{"formula": "dimerized (100) face of Si0.5Ge0.5 (2×1 reconstruction, every dimer atom singly H-terminated)", "case": "reaction PH2(tBu) → PH(tBu)* + H* (PH2(tBu) = (tert-butyl)phosphine), 1.22 nm² cell, gas at 10 Pa", "xc": "transition-state theory on optB88-vdW//r²SCAN+rVV10", "remark": "r2SCAN+rVV10 missed its lab check on sticking probabilities; one random arrangement of the alloy", "Arrhenius activation energy of the reaction from the adsorbed state (250 °C) [eV]": 0.81, "log10 of the rate constant of the reaction from the adsorbed state in s⁻¹ (250 °C)": 4.2, "log10 of the reverse rate constant in s⁻¹ (250 °C)": 4.4, "log10 of the forward rate per site in s⁻¹, ignoring the reverse reaction (250 °C)": -4.1}
{"formula": "bare (110) face of NiAl", "case": "reaction [C4H9S]* + Hf(NMe2)4 → NMe2* + [C4H9S]Hf(NMe2)3 (Hf(NMe2)4 = tetrakis(dimethylamido)hafnium) at a full inhibitor layer of butanethiol (bound by BuSH → C4H9S* + ½ H2; 6.5 per nm²), 0.92 nm² cell, gas at 10 Pa", "xc": "transition-state theory on rev-vdW-DF2//r²SCAN+rVV10", "remark": "not checked against measurements; a higher saddle may lie on the way; a surface atom is drawn up, over an unknown barrier; an inhibitor lifts off the surface, over an unknown barrier; crowded by its periodic images; from a constrained structure, not a true saddle; includes a rearrangement of the surface; the products lie above the transition state; the top may be a constrained point on the way into the layer; with estimated vibrations", "Arrhenius activation energy of the reaction from the adsorbed state (250 °C) [eV]": 2.04, "log10 of the rate constant of the reaction from the adsorbed state in s⁻¹ (250 °C)": -11.1}
{"formula": "bare Ru(0001)", "case": "reaction Ru(EtCp)(dmpd) → C14H19Ru* + H* (by C-H scission; Ru(EtCp)(dmpd) = (2,4-dimethylpentadienyl)(ethylcyclopentadienyl)ruthenium) at a full inhibitor layer of ethanol (bound by EtOH → C2H5O* + ½ H2; 5.7 per nm²), less one molecule per cell,, 1.57 nm² cell, gas at 10 Pa", "xc": "transition-state theory on rev-vdW-DF2//r²SCAN+rVV10", "remark": "not checked against measurements; the inhibitors move aside, over an unknown barrier; with estimated vibrations", "Arrhenius activation energy of the reaction from the adsorbed state (250 °C) [eV]": 1.33, "log10 of the rate constant of the reaction from the adsorbed state in s⁻¹ (250 °C)": 1.2, "log10 of the reverse rate constant in s⁻¹ (250 °C)": 4.8, "log10 of the reaction probability per collision (250 °C)": -13.7}
{"formula": "Si(100)(2×1) saturated with one NH2/H pair per dimer (all NH2 on one side of the row)", "case": "reaction [C4H9S]* + HfCl4 → Cl* + [C4H9S]HfCl3 at a full inhibitor layer of butanethiol (bound by BuSH + NH2* → C4H9S* + NH3; 3.4 per nm²), 1.18 nm² cell, gas at 10 Pa", "xc": "transition-state theory on optB88-vdW//r²SCAN+rVV10", "remark": "not checked against measurements; an unconfirmed saddle; with estimated vibrations", "Arrhenius activation energy of the reaction from the adsorbed state (250 °C) [eV]": 1.34, "log10 of the rate constant of the reaction from the adsorbed state in s⁻¹ (250 °C)": 0.2, "log10 of the reverse rate constant in s⁻¹ (250 °C)": 7.5, "log10 of the reaction probability per collision (250 °C)": -7.6}
{"formula": "amorphous MoO3 with 4.1 OH per nm² (a model of molybdenum's native oxide)", "case": "reaction Ru(EtCp)2 → C14H17Ru* + H* (by C-H scission; Ru(EtCp)2 = bis(ethylcyclopentadienyl)ruthenium) at a full inhibitor layer of butylphosphonic acid (bound by BuPO3H2 + OH* → PC4H10O3* + H2O; 3.4 per nm²), 1.46 nm² cell, gas at 10 Pa", "xc": "transition-state theory on optB88-vdW//r²SCAN+rVV10", "remark": "not checked against measurements; a structure isn't fully relaxed; from a constrained structure, not a true saddle; one patch of a glass that a learned potential made; with estimated vibrations", "Arrhenius activation energy of the reaction from the adsorbed state (250 °C) [eV]": 2.48, "log10 of the rate constant of the reaction from the adsorbed state in s⁻¹ (250 °C)": -10.3, "log10 of the reverse rate constant in s⁻¹ (250 °C)": -1.7, "log10 of the forward rate per site in s⁻¹, ignoring the reverse reaction (250 °C)": -16.3}
{"formula": "amorphous HfO2 surface with an OH density of 6.7 nm⁻²", "case": "reaction O-H* + InMe3 → O-InMe2* + CH4 (InMe3 = trimethylindium) at a full inhibitor layer of aniline (bound by aniline + OH* → C6H6N* + H2O; 4.2 per nm²), less one molecule per cell,, 1.19 nm² cell, gas at 10 Pa", "xc": "transition-state theory on optB88-vdW//r²SCAN+rVV10", "remark": "not checked against measurements; one patch of a glass that a learned potential made; with estimated vibrations", "Arrhenius activation energy of the reaction from the adsorbed state (250 °C) [eV]": 0.41, "log10 of the rate constant of the reaction from the adsorbed state in s⁻¹ (250 °C)": 5.6, "log10 of the reverse rate constant in s⁻¹ (250 °C)": -6.4, "Arrhenius activation energy of desorption of the gaseous product (250 °C) [eV]": 0.14, "log10 of the rate constant of desorption of the gaseous product in s⁻¹ (250 °C)": 11.6, "log10 of the reaction probability per collision (250 °C)": -3.3}
{"formula": "amorphous Al2O3 with 7.2 OH per nm²", "case": "reaction O-[C8H11O2Si]* + MoCl5 → O-MoCl4* + [C8H11O2Si]Cl at a full inhibitor layer of trimethoxy(phenyl)silane (bound by SiPh(OMe)3 + H* → SiC8H11O2* + CH4O; 1.8 per nm²), 1.11 nm² cell, gas at 10 Pa", "xc": "transition-state theory on HSE06-D3(BJ)//r²SCAN+rVV10", "remark": "not checked against measurements; an unconfirmed saddle; one patch of a glass that a learned potential made; the slab has a lower form; with estimated vibrations", "Arrhenius activation energy of the reaction from the adsorbed state (400 °C) [eV]": 0.96, "log10 of the rate constant of the reaction from the adsorbed state in s⁻¹ (400 °C)": 6.2, "log10 of the reaction probability per collision (400 °C)": -4.8}
{"formula": "bare Cu(111) surface", "case": "reaction AlHMe2 → AlMe2* + H* (AlHMe2 = hydridodimethylaluminium) at a full inhibitor layer of butanethiol (bound by BuSH → C4H9S* + ½ H2; 6.1 per nm²), less one molecule per cell,, 1.48 nm² cell, gas at 10 Pa", "xc": "transition-state theory on rev-vdW-DF2//r²SCAN+rVV10", "remark": "not checked against measurements; with estimated vibrations", "Arrhenius activation energy of the reaction from the adsorbed state (250 °C) [eV]": 0.29, "log10 of the rate constant of the reaction from the adsorbed state in s⁻¹ (250 °C)": 10.5, "log10 of the reverse rate constant in s⁻¹ (250 °C)": 9.9, "log10 of the reaction probability per collision (250 °C)": 0.0}